At the PBEsol level, a Br-for-Ge substitution (BrGe) in antifluorite Mg₂Ge (1-in-16 replacement) shows a calculated gap between filled and empty levels of 0.000 eV.